TiSn$_2$S$_2$Te$_4$ (C2/m, #12) | r²SCAN+D3(BJ) | density of states within about 0.4 eV of the Fermi level: 0.332 states/eV per atom
Mn2CoGe (F-43m), Si substituting for Ge, 1 in 8 | r2SCAN (remark: doubtful: the run may have ended in a false, metastable or unconverged electronic or spin state) | density of states within about 0.4 eV of the Fermi level: 0.626 states/eV per atom | spin polarisation near the Fermi level: -41.25 %
NbWSi$_2$C$_4$ (P3m1, #156), carbon-site nitrogen (next to 1 Si and 3 W), on 1 of 16 sublattice sites | PBEsol | density of states within about 0.4 eV of the Fermi level: 0.347 states/eV per atom
Ti$_2$S$_3$Te (Pm, #6) | rev-vdW-DF2 | density of states within about 0.4 eV of the Fermi level: 0.413 states/eV per atom
CaRh$_6$Ge$_3$Sb (P$\bar{6}$m2, #187) | HSE06 | density of states within about 0.4 eV of the Fermi level: 0.263 states/eV per atom
Pd$_5$PbBi (P4/mmm, #123) | r2SCAN | density of states within about 0.4 eV of the Fermi level: 0.360 states/eV per atom
A15 triniobium germanide, niobium-site gadolinium, on 1 of 24 sublattice sites | HSE06 (remark: doubtful: the cell isn't fully relaxed) | density of states within about 0.4 eV of the Fermi level: 0.770 states/eV per atom | spin polarisation near the Fermi level: -3.20 % | net spin moment of the cell: 12.05 μB | largest spin moment on one atom: 7.321 μB
CrIr$_3$ (Pm$\bar{3}$m, #221), iridium-site nickel, 16.7% Ni-doped | r2SCAN | density of states within about 0.4 eV of the Fermi level: 0.900 states/eV per atom | spin polarisation near the Fermi level: 36.80 % | net spin moment of the cell: 3.08 μB | largest spin moment on one atom: 2.486 μB